Calculated properties

adsorbed cyclo-CH(SiH3)CHCHCHCH on the Si-terminated (210) surface of HfSi (indexed with b < c < a) | r2SCAN+rVV10//rev-vdW-DF2 (remark: the same calculation in rev-vdW-DF2 missed its lab check on binding energies) | ΔG_ads (harmonic approximation, 200 °C, 10 Pa) -0.66 eV | ΔG_ads (harmonic approximation, 300 °C, 10 Pa) -0.37 eV | ΔG_ads (harmonic approximation, 400 °C, 10 Pa) -0.08 eV
rock salt PbS, Sc_Pb, dopant-favourable growth limit, (Δμ_Sc, Δμ_Pb) = (-3.59, 0) eV with respect to the elements | r2SCAN+rVV10 with HSE06 band edges (remark: not checked against measurements) | formation energy (charge +1, Fermi level at VBM) -0.32 eV | ΔHf (EF = E_VBM + Eg/2) 0.08 eV
a free-standing (100) film of 8 cation layers cut from tetragonal (P42/nmc) Hf0.5Zr0.5O2, indexed on a 3.6 × 3.6 × 5.2 Å cell, Hf and Zr in alternate planes, with 5 H2O taken up on each face per 37 Å² cell | r2SCAN+rVV10 (remark: the same calculation in HSE06 missed its lab check; it may have no barrier to the lower form; some molecules are loosely bound and turn easily; sensitive to the arrangement of H; only metastable; the k-mesh can miss a band edge) | ionization energy from the bulk VBM averaged over both surfaces 6.01 eV
B-Nb2O5, Ag_Nb | r2SCAN | nearest-neighbour distance dNN of Ag (neighbour: O), charge +6 1.96 Å | magnitude of the Ag displacement from its lattice site for defect charge +6 0.12 Å | nearest-neighbour distance dNN of Ag (neighbour: O), charge +5 1.98 Å | magnitude of the Ag displacement from its lattice site for defect charge +5 0.19 Å | nearest-neighbour distance dNN of Ag (neighbour: O), charge +3 1.97 Å | magnitude of the Ag displacement from its lattice site for defect charge +3 0.29 Å
an extra B atom in amorphous Ru72B28, relaxed from the largest voids, mean over sites | RPBE on r2SCAN geometries (remark: the same calculation in r2SCAN missed its lab check; a learned potential made the glass; single hops understate the barrier to diffusion) | activation energy of the lowest-barrier elementary jump 0.98 eV
aqueous hydrolysis of the Si-O bond joining Si(OH)3 and OSi(CH3)3 in a silylated-oxide or low-k-film cluster model, with water as the only reagent, associative mechanism, in pure water, 3 extra water molecules treated explicitly | B3LYP-D4/C-PCM (remark: this method missed its lab check) | ΔG at 25 °C from the lower to the upper of the two points defining the ωB97M-V barrier 104.7 kJ/mol
clean Rh(111) surface, band of the antisymmetric Ti-Cl stretch of Cl bonded to Rh and Ti (one mode per cell) at the reacting site before the step TiCl3* → TiCl2* + Cl* (earlier: TiCl4 dissociates at its bond to Cl), 1.0 nm² supercell | rev-vdW-DF2 | average length of the stretching bonds 2.312 Å
MgZnO2 (Pmc2_1), Cd_Zn, atomically ordered alloy | DD-RSH-CAM (remark: a further charge may be stable) | lowest value of q among the stable charge states 0.00 e